crystal & symmetry & theory & remark & mixing energy relative to InNbO₄ and YNbO₄ in the P2/c structure [meV atom⁻¹] \\
\hline
YInNb₂O₈ & P2 & r2SCAN & doubtful: the cell and its end members may not have kept one structure & 22.77 \\